Calculated properties

Formula  Symmetry  System  Functional  Remark  Surface formation energy [J/m2]  experiment
Al₂NiZr  #63  (041) facet, treated as non-magnetic  r2SCAN+rVV10  -  2.19  -
CsTlBa2V2O8  P21  (20-1) surface  r2SCAN  -  0.46  -
CaS₇SbY₆  #216  (100) facet  r2SCAN  -  0.54  -
As₄CdZn  #14  (210) facet  r2SCAN  -  0.45  -
Pd₃Si₂  #11  (110) facet  r2SCAN  -  1.21  -
Co₅Ni₇  #65  (061) facet  r2SCAN  -  2.24  -
B₈CoCr  #10  (011) facet  r2SCAN  -  1.92  -
Ga₂NbTaZn₄  #123  (113) facet  r2SCAN  -  1.77  -
columbite-type MgNb₂O₆  -  (211) facet  r2SCAN  -  1.10  -
As₄Mg  #14  (110) facet  r2SCAN  -  0.59  -
gadolinium orthoferrite (FeGdO₃)  -  (010) facet  r2SCAN  -  1.23  -
zinc-blende GaP  F-43m  (311) surface  r2SCAN  may be polar  1.14  GaP (F-43m): surface energy 2.6 J/m² (single crystal, (100) face, indentation bend fracture)
AlGa₃N₄  #6  (013) facet  r2SCAN  -  2.09  -
Al₃Si  #221  (211) facet  PBEsol  -  0.92  -
Au₃Ge₅P₆  #217  (100) facet  r2SCAN+rVV10  may be polar  1.07  -
AlO₁₆Sc₃Ta₄  #2  (1-10) facet  r2SCAN  -  1.21  -
Mo₆W  #166  (02-21) facet  r2SCAN+D4  -  3.60  -
BrH  #62  (121) facet  r2SCAN+D4  -  0.09  -
Ta3V5N10  Cmcm  (112) surface  r2SCAN  -  1.70  -
Cu₃Ga₆Y₂Zn₈  #166  (01-11) facet  PBEsol  -  1.10  -
MgMnO3  R-3  (0001) surface  r2SCAN+U  -  1.11  -
PbS₅Sn₂  #62  (103) facet  r2SCAN+rVV10  -  0.37  -
LiDy2VO6  Pm  (100) surface  r2SCAN  may be polar  0.91  -
MgMoN₄W  #10  (001) facet  r2SCAN  -  2.23  -
BaAg9  C2/m  (20-3) surface  PBEsol  -  0.72  -
IrNiSi  #216  (111) facet, treated as non-magnetic  r2SCAN  -  2.08  -
AsCs₃Te₄  #62  (010) facet  r2SCAN+rVV10  -  0.24  -
CuIrTe₂  #164  (10-13) facet  PBEsol  -  0.68  -
CaPdSi3  I4mm  (101) surface  r2SCAN  -  1.01  -
AlGa₂MnNi₄  #166  (01-18) facet  r2SCAN  -  1.57  -
O₃W  #129  (101) facet  r2SCAN+rVV10  -  0.60  -
Mg₃RuY₂  #123  (001) facet  r2SCAN  -  0.82  -